First-principles data

When the band of the O-H stretch of OH bonded to two Al (one mode per cell) at the reacting site after the step O-H* + O-Hf(OH)3* → (O)2Hf(OH)2* + H2O (earlier: HfCl4 binds at O-H and loses Cl as HCl, then H2O replaces the grafted group's Cl with OH, releasing HCl (three times)) on hydroxylated α-Al2O3(0001) with a bridging OH density of 15.3 nm⁻² (slab model with a cell area of 1.4 nm²) is calculated with r²SCAN+rVV10 (remark: such values missed their lab check in r2SCAN+rVV10; the product may have lower forms), the wave number (harmonic) is 3796 cm-1, the anharmonicity-corrected wavenumber (Morse model) is 3609 cm-1 and the harmonic vibrational frequency upon H-to-D isotopic substitution is 2762 cm-1. When the band of the symmetric Ta-Cl stretch of Cl bonded to Ir and Ta (one mode per cell) at the reacting site after the step TaCl5 → TaCl4* + Cl* on bare Ir(111) (1.0 nm² cell) is calculated with rev-vdW-DF2 (remark: such values missed their lab check in r2SCAN+rVV10; the product may have lower forms), the wave number (harmonic) is 301 cm-1. We ran DFT-PBEsol on the band of the antisymmetric Si-N stretch of NH2 bonded to two Si (one mode per cell) at the reacting site after the step N-H* + MoCl5 → N-MoCl4* + HCl on (0001)-oriented β-Si3N4 with 6.0 NH2 and 6.0 NH surface species per nm² (slab model with a cell area of 1.5 nm²) (remark: such values missed their lab check in r2SCAN+rVV10; other bonds also changed, which the equation doesn't show; the product may have lower forms; less sure, as it couples to atoms that were held) and found that its wave number (harmonic) is 718 cm-1. When a gain peak (mostly the C-H stretch of CH2 bonded to C and N) in the infrared difference spectrum (after less before, reacting groups only, field normal to the surface, 20 cm-1 line width) of the step Si-H* + Hf(NEt2)4 → Si-Hf(NEt2)3* + HNEt2 on H–Si(100)(2×1) with one Si–H bond per dimer atom (slab model with a cell area of 1.2 nm²) is calculated with r²SCAN+rVV10 (remark: the product may have lower forms), the wave number (harmonic) is 2946 cm-1. When the band of the bend of OH bonded to Si (one mode per cell) at the reacting site after the step O-H* + O-SiMe2(NMe2)* → (O)2SiMe2* + HNMe2 (earlier: SiMe2(NMe2)2 binds at O-H and loses NMe2 as HNMe2) on amorphous SiO2 with 4.1 OH per nm² (1.5 nm² cell) is calculated with DFT-PBEsol (remark: such values missed their lab check in r2SCAN+rVV10; one small patch, and a learned potential made the glass; the product may have lower forms), the wave number (harmonic) is 831 cm-1. When a Si_{Zr}-N_{O} pair in monoclinic ZrO2 [P2_1/c] (charge +2, at a 3-fold site of O, C1 symmetry, local vibrational mode: the only one, mainly a stretch of O-N) is calculated with DFT-r2SCAN (remark: its lab check passed, but had no case like this), the wave number within the harmonic approximation is 1057 cm-1, the harmonic LVM frequency (defect nitrogen as ¹⁵N instead of ¹⁴N) is 1039 cm-1 and the harmonic wavenumber after ¹⁶O → ¹⁸O isotopic substitution of one oxygen atom 1.37 Å from the defect's nitrogen is 1028 cm-1. We ran rev-vdW-DF2 on the band of the bend of GeH bonded to three Si (2 modes per cell) at the reacting site before the step O-H* + SiMe3(NMe2) → O-SiMe3* + HNMe2 on Si0.5Ge0.5(100), with OH on each dimer's Si and H on its Ge, on alternate sides of the row (1.2 nm² cell) (remark: one random arrangement of the alloy) and found that its mean harmonic wavenumber weighted by IR intensity is 534 cm-1. We ran DFT-r2SCAN on a V_{S}-N_{S} pair in 2H-WS2 (2H polytype, at the measured lattice, charge +1, C3v symmetry, local vibrational mode: the 2nd highest of 2) and found that its wave number within the harmonic approximation is 496 cm-1 and its harmonic LVM frequency (defect nitrogen as ¹⁵N instead of ¹⁴N) is 484 cm-1. When Ca on Ga's site next to Si on Ga's site in wurtzite GaN [P63mc] (charge 0, C1 symmetry, local vibrational mode: the 2nd highest of 9, mainly a stretch of N-Si) is calculated with DFT-r2SCAN, the wave number within the harmonic approximation is 793 cm-1, the harmonic frequency with the defect's ²⁸Si replaced by ³⁰Si is 788 cm-1 and the harmonic vibrational frequency with one ¹⁴N atom 1.78 Å from the defect's Si replaced by ¹⁵N is 777 cm-1. We ran rev-vdW-DF2 on the band of the O-H stretch of weakly hydrogen-bonded OH bonded to Al (one mode per cell) at the reacting site after the step O-H* + HfCl4 → O-HfCl3* + HCl on AlN(10-10), with one OH on each top Al and one H on each top N (0.9 nm² cell) (remark: the product may have lower forms) and found that its wave number (harmonic) is 3689 cm-1. We ran RPBE on a V_{Ge}-P_{Ge} pair in Ge (at the measured lattice, charge -3, C3v symmetry, local vibrational mode: the only one, 2-fold degenerate) and found that its harmonic mode frequency ω (64-site supercell, Brillouin zone sampled at one point) is 333 cm-1. We ran rev-vdW-DF2 on the band of the symmetric Rh-C stretch of CH bonded to two C and Rh (mixed with the skeletal bend at CH bonded to two C and Rh; 2 modes per cell) at the reacting site before the step C5H5* + H* → CpH (earlier: CpH dissociates at a bond to H) on uncovered (111) face of rhodium (slab model with a cell area of 1.0 nm²) (remark: such values missed their lab check in r2SCAN+rVV10) and found that its mean harmonic wavenumber weighted by IR intensity is 349 cm-1. We ran HSE06 at r²SCAN's lattice on an Y_{Hf}-C_{O} pair in ferroelectric orthorhombic HfO2 (charge -1, at a 4-fold site of O, C1 symmetry, local vibrational mode: the only one, an asymmetric Hf-C-Hf stretch) (remark: its lab check passed, but had no case like this) and found that its wave number within the harmonic approximation is 866 cm-1. When a P_{Si}-C_{Si} pair in zinc blende SiC (3C polytype, charge +1, Cs symmetry, local vibrational mode: the 3rd highest of 6, mostly of atoms other than the defect's C and P, in a phonon gap) is calculated with RPBE at r²SCAN's lattice (remark: its lab check passed, but had no case like this), the wave number within the harmonic approximation is 713 cm-1. We ran r²SCAN+rVV10 on the band of the Hf-Cl stretch of Cl bonded to Hf (one mode per cell) at the reacting site after the step HfCl4 → HfCl3* + Cl* on bare rutile SnO2(110) (1.3 nm² cell) (remark: such values missed their lab check in r2SCAN+rVV10; the product may have lower forms) and found that its wave number (harmonic) is 405 cm-1. We ran rev-vdW-DF2 on the band of the rock of CH3 bonded to N (mixed with the antisymmetric N-C stretch of CH3 bonded to N; the 2nd highest in wavenumber of 3 such; 12 modes per cell) at the reacting site after the step Hf(NMe2)4 → Hf(NMe2)3* + NMe2* on Ru(0001) with 0.25 ML of O in hcp hollows, (2×2) (slab model with a cell area of 1.0 nm²) (remark: such values missed their lab check in r2SCAN+rVV10; the product may have lower forms) and found that its mean harmonic wavenumber weighted by IR intensity is 1080 cm-1.